DFT results

ZnAlPSe in R3m, +2.4% biaxial strain in the (0001) plane, other dimensions held
functional: PBEsol
lowest optical phonon at the zone centre (negative if imaginary): 79.80 cm⁻¹

ordered CdSe0.2Te0.8 in R3m, keeping the Hg5SeTe4 lattice
functional: r2SCAN
remark: without LO-TO splitting
highest zone-center phonon frequency: 180 cm-1

Cd2MgSSe2 in P3m1
functional: WC
calculated band gap: 0.27 eV

BiNbHf2 in P4/mmm
functional: HSE06
elastic Debye temperature: 272.9 K